First-principles data

At the ωB97M-V//ωB97X-D3(BJ) level, the ligand-exchange reaction Co(tmeda)Cl2(g) + SiH(CH3)3(g) → CoH(tmeda)Cl(g) + SiCl(CH3)3(g) (tmeda: tetramethylethylenediamine) (remark: not checked against measurements) shows a ΔH of reaction at 298 K of 64.9 kJ/mol, a reaction Gibbs energy ΔrG at 100 °C and 1 bar of 60.9 kJ/mol, a reaction Gibbs energy ΔrG at 200 °C and 1 bar of 59.3 kJ/mol, a reaction Gibbs energy ΔrG at 300 °C and 1 bar of 57.6 kJ/mol and a reaction Gibbs energy ΔrG at 400 °C and 1 bar of 55.7 kJ/mol. At the CCSD(T)//ωB97X-D3(BJ) level, ScBr2F + HF → ScBrF2 + HBr (gas-phase protonolysis) (remark: the same calculation in ωB97M-V missed its lab check on transition metals' reaction enthalpies) shows a ΔH of reaction at 298 K of -11.4 kJ/mol. According to CCSD(T)//ωB97X-D3(BJ), InF3 + PH3 → In(PH2)F2 + HF (gas-phase protonolysis) has a ΔH of reaction at 298 K of -34.9 kJ/mol. At the r²SCAN-D4//ωB97X-D3(BJ) level, the gas-phase ligand exchange Ni(tmeda)Cl2 + Al(CH3)3 → Ni(tmeda)(CH3)Cl + Al(CH3)2Cl (tmeda: tetramethylethylenediamine) (remark: not checked against measurements; a ground state's spin is unsure) shows a ΔH of reaction at 298 K of 23.4 kJ/mol.